Calculated properties

4-atom Pt cluster on CH$_3$-terminated Si(111), with one CH$_3$ per top-layer Si atom, lowest form found, unreacted with the surface by rev-vdW-DF2 (remark: the same calculation in r2SCAN+rVV10 missed its lab check; rests on an intact structure that is metastable against reacting with the surface) => energy per atom relative to the bulk metal 2.72 eV, energy to split into adsorbed clusters of 2 and 2 atoms 3.25 eV
isolated neutral Ge–Br atom pair, lowest electronic state found, the interaction energy over the bare nuclei's repulsion by scalar-relativistic r2SCAN (remark: not checked against measurements) => screening function (0.25 Å apart) 0.176, screening function (0.3 Å apart) 0.137, screening function (0.35 Å apart) 0.106, screening function (0.4 Å apart) 0.0846, screening function (0.45 Å apart) 0.0681, screening function (0.5 Å apart) 0.0551
the reaction dmap* → CH3N(CH3)CH2C(CH3)O* + H* on Al-terminated θ-CuAl2(001), dmap: 1-dimethylamino-2-propoxide by optB88-vdW//rev-vdW-DF2 (remark: not checked against measurements) => reaction energy (each species adsorbed separately) 0.25 eV
low-density amorphous structure of InGaZnO$_4$ at 5.53 grams per cubic centimetre, Ga atom (neighbours O at 1.83, 1.87 and 1.88 Å; H at 1.66 Å; nearest metal Ga at 2.95 Å; 1.66 Å from the defect) at an O vacancy holding one H (charge 0; as H on metal; the missing O was bonded to 1 In, 1 Ga and 2 Zn; nearest metals Ga at 1.9 Å, Zn at 2.0 Å, In at 2.2 Å, Zn at 2.7 Å and Ga at 3.5 Å) by r2SCAN meta-GGA (remark: not checked against measurements; a learned potential made the glass; it may ionize in a larger cell; this method's Ga and In couplings were 30 to 70% too small in two measured radicals; the isotropic part lacks core polarization; this form is never the stable one in HSE06) => isotropic ⁶⁹Ga hyperfine coupling 122 MHz, principal ⁶⁹Ga hyperfine value (smallest in size) 116 MHz, principal ⁶⁹Ga hyperfine value (middle in size) 116 MHz, principal ⁶⁹Ga hyperfine value (largest in size) 133 MHz
amorphous In-Ga-Zn oxide (In:Ga:Zn = 2:1:1), O vacancy (charge +1; the missing O was bonded to 2 In and 2 Zn; nearest metals In at 2.1 Å, Zn at 2.2 Å, In at 2.3 Å, Zn at 2.5 Å and Zn at 3.5 Å) by r2SCAN meta-GGA (remark: not checked against measurements; a learned potential made the glass; it may ionize in a larger cell; this form is never the stable one in HSE06) => standard deviation of the whole ESR pattern from In, Ga and H hyperfine splittings 196.3 mT, standard deviation of the whole ESR pattern from In, Ga and H hyperfine splittings (without the nucleus that adds most) 83.9 mT, participation ratio of the spin (as a share of a cell of about 170 atoms) 0.095
beta-silicon nitride, interstitial Pt atom (Pt$_{\mathrm{i}}$), charge +1, spin 1/2, about Ci symmetry, nucleus: Si with 4 N at 1.73 to 1.78 Å, 3.45 Å from the atom with the most spin, mean of 4 alike by HSE06 hybrid DFT (remark: the isotropic part lacks core polarization) => isotropic ²⁹Si hyperfine coupling a 2.50 MHz, axial ²⁹Si hyperfine coupling b (A∥ = a + 2b) 0.30 MHz
gas-phase SiCl(CH$_3$)$_3$···Al(CH$_3$)$_3$ adduct formed prior to ligand exchange to Si(CH$_3$)$_4$ and Al(CH$_3$)$_2$Cl, singlet by ωB97X-D3(BJ) => Si-Cl distance (bond that the reaction breaks) 2.12 Å, Si-Cl Mayer bond order (bond that the reaction breaks) 0.91, Al-C distance (bond that the reaction breaks) 1.97 Å, Al-C Mayer bond order (bond that the reaction breaks) 1.03, Si-C distance (bond that the reaction forms) 3.94 Å, Si-C Mayer bond order (bond that the reaction forms) 0.00
hydroxylated monoclinic HfO2(-111), with 2.3 terminal OH and 2.3 bridging OH per nm², surface Hf atom (bonded to 6 O, and to O of the adsorbate; 1.6 Å below the adsorbate-free surface's top heavy atom) beside the adsorbed product of the step O-SiMe2(NMe2)* + H2O → O-SiMe2(OH)* + HNMe2 (earlier: SiMe2(NMe2)2 binds at O-H and loses NMe2 as HNMe2), coverage 0.76 per nm² by r2SCAN ΔSCF on r2SCAN+rVV10 geometries (remark: its lab check passed, but had no case like this; the product may have lower forms; less sure for a transition metal in a compound) => core-level Hf 4f7/2 binding-energy shift (relative to the substrate's own line) 0.25 eV, initial-state part of the Hf 4f7/2 shift (relative to the substrate's own line) 0.11 eV, final-state (screening) part of the Hf 4f7/2 shift (relative to the substrate's own line) 0.14 eV
the gas-phase reaction ZnCl(NHiPr) → ZnCl + NHiPr by a collision-limit estimate on r2SCAN-D4//PBE0-D3(BJ) (remark: not checked against measurements) => log10 of an upper bound on the high-pressure rate constant in s⁻¹ (200 °C) -14.2, log10 of an upper bound on the high-pressure rate constant in s⁻¹ (300 °C) -8.4, log10 of an upper bound on the high-pressure rate constant in s⁻¹ (400 °C) -4.4
reaction IrH(PF3)4(g) + 5/2 (CH3)2NNH2(g) → Ir(s) + 2 HN(CH3)2(g) + 4 PF3(g) + HCN(g) + 2 NH3(g) by RPBE//rev-vdW-DF2 (remark: this method missed its lab check, putting depositions too far uphill) => electronic reaction energy -0.47 eV, reaction free energy with each gas at 1 bar (200 °C) -5.04 eV, reaction free energy with each gas at 1 bar (300 °C) -5.92 eV, reaction free energy with each gas at 1 bar (400 °C) -6.78 eV
half-reaction [Pt(OH)$_5$(H$_2$O)]⁻(aq) + 2 H⁺(aq) + 2 e⁻ → [Pt(OH)$_3$(H$_2$O)]⁻(aq) + 2 H$_2$O by ωB97M-V/SMD//B3LYP-D4 with no outer waters (remark: this method missed its lab check; the method's mean absolute error on like measurements is 0.49 V) => standard reduction potential vs SHE 0.93 V
MoSi$_2$ (molybdenum disilicide) [I4/mmm], Sn at the Si position (Sn$_{\mathrm{Si}}$), rich limits set by the pure elements or spontaneous vacancies, ignoring other compounds by optB86b-vdW on r2SCAN geometries (remark: not checked against measurements; may not be converged with the cell's size) => solution energy (Mo-rich, Sn from bulk Sn) 1.26 eV, solution energy (Si-rich, Sn from bulk Sn) 1.95 eV